compound & case & theory & remark & thermochemical threshold energy at 0 K [eV] \\
\hline
the gas-phase ion-pair formation e⁻ + Ir(C4H6) → Ir⁻ + 1,3-C4H6⁺ + e⁻ & ligand: butadiene & ωB97M-V//ωB97X-D3(BJ) & not checked against measurements & 9.36 \\